Simulation summary

Q: What does PBEsol give for CrNb2CN2(001) (Immm) (4.6 Å film)?
A: The surface energy is 2.3 J/m2.

Q: What does RPBE give for FeAlF5(100) (Immm) (3.6 Å film) (remark: doubtful: it includes the strain energy of another functional's geometry)?
A: The surface energy is 0.5 J/m2.

Task: estimate the PET-OMat-S (machine-learned potential) result for LaMnSi2(001) (Cmcm) (6.0 Å film).
Answer: surface energy 1.3 J/m2

Task: estimate the PET-OMAD-S (machine-learned potential) result for LiGe(110) (I4_1/a) (7.0 Å film).
Answer: surface energy 0.5 J/m2